First-principles data

## rock salt sodium chloride in No. 225, vacancy on the Cl sublattice (VCl)
r2SCAN+rVV10, against HSE06's band edges results
donor ionization energy ΔE_D from the conduction band edge: 1.75 eV
acceptor ionization energy: 6.25 eV
energy separation between the deepest defect level and the nearest band edge: 1.75 eV